Within PBEsol ΔSCF on r2SCAN geometries, a Hf atom (bonded to 5 O at 1.98 to 2.24 Å and 2 Pt at 3.03 to 3.06 Å; 3.6 Å from the defect's centre; 3.0 Å into the monoclinic HfO2(010) from the electrode's outer plane) at C on O's site (1.3 Å outside the electrode's outer plane) in a stack of Pt(111)/monoclinic HfO2(010)/Pt(111) stack (remark: atoms' shifts narrowly missed their lab check; one small model of the interface; atoms move off their sites; the oxide's binding energies are probably too high) is found to have an offset of the solid's Fermi-referenced Hf 4f binding energy from the vacuum-referenced Hf 4f ionization energy of gaseous HfF4 of -8.97 eV. gaseous Hf(EtCp) (name: (ethylcyclopentadienyl)hafnium) was studied in binary-encounter-Bethe (BEB) theory on G0W0 levels//ωB97X-D3(BJ) (remark: not checked against measurements), where its total electron impact ionisation cross-section at 50 eV equals 24.4 Å², its total electron impact ionisation cross-section at 70 eV equals 24.8 Å², its total electron impact ionisation cross-section at 100 eV equals 23.4 Å², its total electron impact ionisation cross-section at 200 eV equals 17.9 Å², its total electron impact ionisation cross-section at 500 eV equals 10.2 Å² and its total electron impact ionisation cross-section at 1000 eV equals 6.16 Å². Within r2SCAN + T-matrix and Boltzmann transport, Te on Ge's site in diamond-cubic Ge in Fd-3m (charge +1, 1 unpaired electron, no free-carrier scattering, 1e20 defects/cm³) (remark: this method missed its lab check on dopants that give free carriers; leaves out scattering by the defect's spin or reorientation; sensitive to a small gap between the defect's levels) is found to have a lattice thermal conductivity at room temperature with a boundary scattering length of 20 nm of 6.81 W/m-K, a lattice thermal conductivity at room temperature with a boundary scattering length of 100 nm of 12.8 W/m-K and a lattice thermal conductivity at room temperature with a boundary scattering length of 1000 nm of 21.0 W/m-K. Within optB88-vdW//rev-vdW-DF2, the reaction chd* → cyclo[CH2CHCHCHCHCH]* + H* on Rh(111) precovered with 1.3 hfac per nm² (1.57 nm² cell, chd: 1,3-cyclohexadiene, hfac: hexafluoroacetylacetonate) (remark: the same calculation in rev-vdW-DF2 missed its lab check on clean surfaces' barriers; any barrier to entering the layer is left out) is found to have an apparent activation energy relative to the gas-phase reactant of -2.27 eV. AlBrCl(ads) → AlBr(ads) + Cl(ads) on Al-terminated D023-ZrAl3(110) was studied in rev-vdW-DF2 (remark: this method missed its lab check), where its E_TS − E_IS, with the adsorbed reactant as initial state equals 0.29 eV. An O atom (bonded to 2 In and 1 Ga; 3.54 Å from the defect) at an O vacancy (charge 0; the missing O was bonded to 2 In, 1 Ga and 1 Zn; nearest metals Ga at 2.2 Å, Zn at 2.2 Å, In at 2.3 Å, In at 2.6 Å and In at 3.0 Å) in In-Ga-Zn oxide (amorphous, 2:1:1 metal atomic ratio) was studied in LAK on r2SCAN geometries (remark: such values missed their lab check; a learned potential made the glass; includes a lasting rearrangement of the glass), where its ¹⁷O QCC (C_Q) equals 3.04 MHz. Co on Ti's site in anatase TiO2 in I41/amd (charge 0, spin 1/2, about C2v symmetry, nucleus: O with 3 Ti at 1.93 to 1.98 Å, 3.83 Å from the atom with the most spin, mean of 4 alike) was studied in r2SCAN on HSE06 geometries (remark: a lower, rearranged state exists), where its eQV_zz/h at the ¹⁷O nucleus equals -1.02 MHz and its Voronoi spin population of the atom equals 0.008 electrons. The band of the skeletal bend at N bonded to two C and two Ir (mixed with the skeletal bend at Ir bonded to 9 Ir and N; the 3rd highest in wavenumber of 3 such; one mode per cell) at the reacting site after the step Ti(NMe2)4 → Ti(NMe2)3* + NMe2* on clean Ir(111) surface (1.0 nm² cell) was studied in r2SCAN+rVV10 (remark: not checked against measurements; the product may have lower forms), where its infrared band strength per cell for out-of-plane polarisation equals 0.1 km/mol. Within HSE, Sn-site Au in rutile tin dioxide (in its lowest form at each charge) (remark: the spin is unsure; the supercell may bias an open shell's anisotropy; a doubtful electronic state; it may have changed its form; not checked against measurements) is found to have a (0/-1) charge transition level above the VBM at +2% biaxial strain in the (001) plane of 2.505 eV. Within r2SCAN+rVV10, the reaction O-H* + O-Ga(OH)2* → (O)2Ga(OH)* + H2O (condensation; following O-H* + GaMe3 → O-GaMe2* + CH4 and then O-GaMe2* + H2O → O-GaMe(OH)* + CH4 and then O-GaMe(OH)* + H2O → O-Ga(OH)2* + CH4; the grafted Ga is bonded to one O and one OH of the surface) on hydroxylated m-HfO2(-111), OH_t = 2.3 nm⁻² and OH_br = 2.3 nm⁻² (t = terminal, br = bridging) (1.31 nm² cell) (remark: not checked against measurements) is found to have an activation energy of 1.29 eV, an E_a,rev (from adsorbed products) of 0.30 eV and an overall barrier height, largest energy difference between any state and a later, higher one, counting desorption of 2.13 eV. An O atom (bonded to 1 In and 2 Ga at 1.85 to 2.28 Å) in amorphous In-Ga oxide (In:Ga = 1:2) (defect-free, quenched sample 3) was studied in r²SCAN (remark: such values missed their lab check; a learned potential made the glass), where its ¹⁷O QCC (C_Q) equals 3.01 MHz and its asymmetry parameter of the nuclear quadrupole interaction equals 0.68. Within HSE06 on r2SCAN geometries, an O atom (bonded to 1 In and 3 Ga; 2.81 Å from the defect) at an O vacancy holding one H (charge +1; as H on metal; the missing O was bonded to 1 In and 2 Ga; nearest metals Ga at 2.0 Å, In at 2.1 Å, Ga at 3.0 Å, Ga at 3.1 Å and Ga at 3.6 Å) in amorphous indium-gallium oxide (1:5 In:Ga) (remark: such values missed their lab check; a learned potential made the glass) is found to have a ¹⁷O QCC (C_Q) of 3.02 MHz. Within r²SCAN, a free-standing 0.84 nm thick (100) film of ScAl in Pm-3m (5 atomic layers, both faces Al-terminated) is found to have a N(E_F) of 0.419 states/(eV atom). Within RPBE//r2SCAN+rVV10, the reaction CoCp(CO)2 → Co(C5H5)(CO)* + CO* (dissociative adsorption) on bare Pt(111) (1.07 nm² cell) (remark: not checked against measurements; its electronic state is in doubt) is found to have an energy of adsorption before reaction, with negative values for bound states of -0.86 eV. Within HISS + one-dimensional multiphonon theory with HSE06 coupling, a complex of In-site W and the Zn vacancy in IGZO in P2/m (with its cations ordered, on the In site with 6 O neighbours at a mean 2.19 Å, net spin 0 μB at charge +1 and 1 μB at charge 0) (remark: other routes probably dominate; such values missed their lab check badly, and real capture can be far faster) is found to have an electron trapping cross-section at room temperature, direct multiphonon mechanism, trap charge +1 before capture of 1.4e-14 cm². Within RPBE on rescaled r2SCAN geometries, the V_Al–He complex in purple plague in Fm-3m (remark: not checked against measurements; a site further from the vacancy may bind it more) is found to have a log10 of the vacancy concentration per host atom required to trap 50% of the He at 100 °C of -1.8, a log10 of the vacancy concentration per host atom required to trap 50% of the He at 400 °C of -1.5 and a log10 of the vacancy concentration per host atom required to trap 50% of the He at 800 °C of -1.4. Within HSE06+D3(BJ)//r2SCAN+rVV10, Sb_2/InP(110) (clean surface) (lowest form found, unreacted with the surface) (remark: the same calculation in r2SCAN+rVV10 missed its lab check) is found to have a binding energy per atom relative to isolated adatoms (positive = bound) of 0.38 eV, an E_detach (one atom to an isolated adatom) of 0.76 eV and an average energy per atom needed to remove all atoms of the cluster from the surface to vacuum as free atoms of 2.53 eV. The etch step (*O)3SiF + CF2(g) → (*O)2SiF-CF2-*O (CF2 inserting into the Si-O back bond) on amorphous SiO2 with 4.1 OH per nm² (at a site with one Si that starts bonded to F at 1.58, O at 1.60, O at 1.61 and O at 1.63 Å, whose 1.60 Å bond breaks, 1.45 nm² cell) was studied in RPBE//r2SCAN+rVV10 (remark: not checked against measurements; one patch of a glass that a learned potential made; one site of one small amorphous model; the reference surface relaxed to a lower form; the surface is metastable, as it has a lower form), where its energy change on adsorption of the intact reactant (negative if bound) equals 0.21 eV, its reaction energy from separated reactants to product equals 0.03 eV and its reaction energy at the most favourable site found (product relative to separated reactants) equals -1.05 eV. Within RPBE, palladium solute at the Σ7 CSL symmetric tilt boundary (321)[-111] in fcc copper (one solute atom per 0.96 nm²) (remark: the same calculation in r2SCAN missed its lab check) is found to have a segregation energy at the most stable site, relative to a substitutional site in bulk Cu (negative = favorable segregation) of -0.23 eV. Within rev-vdW-DF2, the band of the Si-N stretch of NH2 bonded to Si (3 modes per cell) at the reacting site after the step N-H* + MoO2Cl2 → N-MoO2Cl* + HCl on Si(100)-(2×1) with 0.5 ML NH2 and 0.5 ML H (one of each on every dimer, NH2 all on one side of the row) (1.2 nm² cell) (remark: the product may have lower forms) is found to have an intensity-weighted average harmonic wavenumber of 781 cm⁻¹. Within r²SCAN, Si-site Zr in molybdenum disilicide in I4/mmm (remark: not checked against measurements; may not be converged with the cell's size) is found to have a dissolution energy of Zr with elemental bulk Zr and Si as reference states of 2.01 eV. a single Sb adatom at a B step (with a triangular microfacet) of Ag(111) was studied in GGA-PBEsol, where its relative energy of the lower-edge step site (terrace = 0) equals -0.657 eV. O-site As in monoclinic zirconia (on the O site with 3 Zr neighbours at a mean 2.09 Å, net spin 0 μB at charge +5 and 1 μB at charge +4, in a metastable form at charge +4) was studied in DD-r2SCAN (remark: it has rearranged away from the named sites; one charge is never the lowest (negative U); the host also self-traps holes; such barriers missed their lab check, and real ones can be far lower), where its classical thermal barrier for hole capture from the 1D configuration-coordinate model, starting charge state +4 equals 1.16 eV and its hole capture barrier from Marcus theory (initial charge state +4) equals 1.32 eV. Within RPBE//r2SCAN+rVV10, the etch step *La + *OH + HF(g) → *La-F + H2O(g) (HF turning OH into H2O) on hydroxylated hexagonal La2O3(0001), with 10.0 OH per nm² (1.20 nm² cell) (remark: not checked against measurements; the surface has many forms, and lower ones may exist; the surface is metastable, as it has a lower form) is found to have an energy change on adsorption of the intact reactant (negative if bound) of -0.75 eV, an overall reaction energy (isolated reactants to isolated products) of -0.83 eV, a rxn energy (sep. reactants → sep. products, best site found) of -0.99 eV and an energy change on forming the adsorbed products from the separated reactants of -0.93 eV. Cleavage on the (100) plane of AlP in F-43m (cut between atomic planes 1.37 Å apart, with Al outermost on one side and P on the other) was studied in PBEsol on rescaled r2SCAN geometries (remark: not checked against measurements; may be of another magnetic state), where its σ_max of the rigid traction–separation curve (estimated at the r²SCAN peak position) equals 31.8 GPa. Within r²SCAN, Si on Ga's site with added H near the interface of Si3N4 on the polar faces of GaN (3.3 Å into the GaN from interface 1, the Ga face, (0001), of GaN against Si3N4) (remark: one site in one model; the passivant doesn't stay bonded at the defect; its depth differs with its charge; not checked against measurements) is found to have a binding energy of H relative to a free H atom (positive if bound), charge state +1 before and after binding of 0.93 eV. One impact of a neutral 50 eV Ar atom on clean Ru(0001) surface (incident along the normal, aimed at a point 0.1 Å from the middle of the widest gap between the top atoms, on a line that passes 1.46 Å from Ru at the top and 1.58 Å from Ru at the top, slab at 0 K, at the moment of the greatest force on the projectile) was studied in RPBE on r2SCAN geometries (remark: not checked against measurements; one trajectory, not a mean), where its relative potential energy (reference: substrate at rest, projectile far from the surface) equals 26.75 eV. Within CCSD(T)//ωB97X-D3(BJ), the gas-phase ion-pair formation e⁻ + BMe2(dmp) → BMe2⁻ + dmp⁺ (rearranged) + e⁻ (dmp: 3-dimethylaminopropyl) (remark: not checked against measurements) is found to have a thermochemical threshold E_th(0 K) of 9.78 eV. H2O(a) → OH(a) + H(a) on Si-terminated t-WSi2(112) predosed to a coverage of 14.5 O atoms/nm² (1.24 nm² cell) was studied in harmonic transition-state theory on r2SCAN+rVV10//rev-vdW-DF2 (remark: the same calculation in rev-vdW-DF2 missed its lab check on clean surfaces' barriers; the surface itself rearranges; the layer rearranges into a lower form than its reference; the layer rearranges into a higher form than its reference, and a lower one may exist; the layer has a lower arrangement that the search missed; may include a further rebuilding of the surface; only an estimate, as no saddle converged), where its log10 of the reverse reaction rate per site in s⁻¹ at unit coverages and 300 °C equals -8.4. the aqueous cleavage of the Si-O bond of Si(CH2Cl)(CH3)2-OSiH3 (a cluster model of a silylated oxide or low-k film) by water (3 further explicit waters, in pure water, associative path) was studied in ωB97M-V/SMD//B3LYP-D4 (remark: this method missed its lab check; the change with temperature is unreliable), where its overall free-energy barrier ΔG‡ (80 °C, largest climb from the reactants or any earlier minimum) equals 144.5 kJ mol⁻¹, its log10 k (Eyring, per bond, k in s⁻¹, 80 °C, pure water) equals -8.5, its overall free-energy barrier ΔG‡ (160 °C, largest climb from the reactants or any earlier minimum) equals 159.7 kJ mol⁻¹ and its log10 k (Eyring, per bond, k in s⁻¹, 160 °C, pure water) equals -6.3. a substrate-free HfO2 film 6 cation layers thick, cut parallel to the (-111) plane of the monoclinic P21/c crystal (bare, doped with 2 Y for Hf and 1 O vacancy per 44 Å² cell, dopants in the middle layers) was studied in one-shot HSE06 on r2SCAN+rVV10 orbitals and geometries (remark: not checked against measurements; the k-mesh can miss a band edge), where its ionisation potential referenced to the higher of the two faces' vacuum levels equals 7.61 eV, its ionization energy (IE) on the side with the lower vacuum energy equals 7.08 eV, its electron affinity E_ea of the termination with the higher vacuum energy equals 2.97 eV, its electron affinity of the surface with the lower vacuum level equals 2.44 eV and its computed energy gap (counting any surface states) equals 4.65 eV. Interstitial Rh in Ta4N3 in I4/mmm (vacancy-ordered rock-salt structure) was studied in PBEsol on r2SCAN geometries (remark: not checked against measurements), where its heat of solution of Rh from bulk rhodium equals 4.54 eV.